DFT results

Formula	Symmetry	System	Method	Average nearest-neighbor distance [Å]	Distance between the outermost atomic planes [Å]	Average layer-to-layer distance [Å]
CuTeBr	Fddd	isolated sheet, number of layers: 2	PBE+D3(BJ)	2.497	8.738	5.566